Computed values

compound & symmetry & method & electron-phonon coupling λ with 0.1 holes per atom in r2SCAN & logarithmic mean energy of the phonons that couple with 0.1 holes per atom in r2SCAN [meV] & superconducting temperature by anisotropic theory with 0.1 holes per atom in r2SCAN [K] & superconducting temperature with 0.1 holes per atom in r2SCAN [K] \\
\hline
Ag$_{2}$GeTe$_{2}$Se & No. 36 & r²SCAN & 0.67 & 3.9 & 1.2 & 1.2 \\
Cu$_{2}$HgSnTeS$_{3}$ & No. 8 & r²SCAN & 0.25 & 10.7 & 0.0 & 0.0 \\
CuGa$_{2}$AsTe$_{2}$ & No. 119 & r²SCAN & 0.23 & 9.6 & 0.0 & 0.0 \\